Formula  Symmetry  Theory  Magnetic moment [μB per atom]
GaSi3N5  No. 6  r2SCAN  0.00
Ni3P  P42/n  r²SCAN+rVV10  0.00
AlGe5Bi2  No. 166  r²SCAN+rVV10  0.00
Si9CO20  I-4  PBE0  0.00
MnCu4C2S2  No. 1  r²SCAN+rVV10  0.00
Ba7Mo4Tc4O24  No. 215  r2SCAN  0.15
Ca3Al2As4  No. 58  r²SCAN+rVV10  0.00
Y2GeO  I-42d  r2SCAN  0.00
AuInHfO5  P4212  r²SCAN+rVV10  0.00
GaTiAsO6  Pnc2  r²SCAN+rVV10  0.00
Cr5B  No. 59  r2SCAN  0.00
In3As5O12  No. 217  r²SCAN+rVV10  0.00
Sr7P2O4  No. 139  r2SCAN  0.00
SrCoSb2S5  No. 2  r2SCAN  0.00
MgB12H9  No. 164  r²SCANh  0.00
Ag4WO5  No. 12  HSE06  0.00